First-principles data

| formula | space group | case | theory | remark | E_surf [J/m²] |
|---|---|---|---|---|---|
| CaHSBr(11-20) surface | P63mc | 8.7 Å thick layer | r²SCAN | - | 0.34 |
| Sc3HfC2Sb2(11-20) surface | P3m1 | 8.4 Å thick layer | r²SCAN+SOC | doubtful: it includes the strain energy of another functional's geometry | 1.51 |